Simulation summary

compound, space group, method, result
NaLiBe3O4, I41/a, DFT-r2SCAN, crystal density 2.84 g/cm3; formation energy with respect to competing phases -20 meV per atom; cohesive energy per atom 5.41 eV atom⁻¹
TiPd5In4, Cmmm, DFT-r2SCAN, atomic volume 17.1 Å³/atom
(110) TaVO4 surface, P-421m, r2SCAN+rVV10, E_vac − E_VBM 5.34 eV
PbTi2O6, C2/m, G0W0 with spin-orbit coupling, theoretical E_gap 2.26 eV